Computed values

Formula	Symmetry	System	Functional	Remark	Result
Cu5Ag	No. 123	-	DFT-PBEsol	-	volume per atom 12.3 Å^3/atom
YNa2SbTe4	No. 10	-	DFT-r2SCAN	-	volume per atom 31.9 Å^3/atom
Al3Ga2N3P2	No. 160	-	optPBE-vdW	-	DOS within ~0.2 eV of E_F 0.067 states/eV per atom
AlCuTe2	No. 122	(001) plane strained biaxially by -2.4%, remaining dimensions unchanged	PBEsol+D3	-	lowest ω_opt(Γ) (< 0 if imaginary) 31.35 cm⁻¹
AgAuBaGe2	No. 22	-	DFT-PBEsol	-	DOS within ~0.4 eV of E_F 0.387 states/eV per atom
AgIr3Ru2	No. 123	-	DFT-HSE06	-	bulk modulus B 281 GPa
ZnCd3HgTe5	No. 160	-	DFT-r2SCAN	-	density 6.071 g/cm3; mean NN distance 2.782 Å; a-axis lattice constant 4.574 Å; length of lattice vector c 56.20 Å; average Hg-site bond length (4 nearest neighbors) 2.829 Å
Nb2SnO6	No. 15	(001) biaxial strain, ε = -1.5%	DFT-r2SCAN	without LO-TO splitting	top zone-centre optical mode 903 cm⁻¹